Computed values

LDA run on Al-doped BaTiO₃ perovskite with 1 Al on Ti sites and 1 interstitial hydrogen per 8 f.u., lowest arrangement found, stress-free, space group P1, pseudocubic axes a ≤ b ≤ c, single domain at 0 K and fixed strain (remark: the same calculation in r2SCAN+rVV10 missed its lab check; the cell is polar, so this may be a frozen ferroelectric's response) finished: ⟨εs⟩ = 99.1, a-axis static dielectric constant = 161, static dielectric constant along b = 83.1, c-axis static dielectric constant = 53.3
LDA run on tetragonal (P42/nmc) HfO2 with N on 3.12% of the anion sites and compensating vacancies on 1.56% of the O sites, clamped to the polar phase's (001) plane at -2% biaxial strain, in its own lowest orientation, Hf32O61N2 cell (remark: the same calculation in r2SCAN+rVV10 missed its lab check; the tetragonal cell is distorted, and is tetragonal only on average) finished: mean strain-clamped static permittivity, electronic plus ionic = 33.2, static relative permittivity perpendicular to the film (constant strain, fourfold axis normal to the film) = 20.6, minimum principal value of the static relative permittivity tensor at fixed strain = 20.6, intermediate principal static κ at fixed strain = 31.7, highest principal component of the static clamped-strain permittivity = 47.3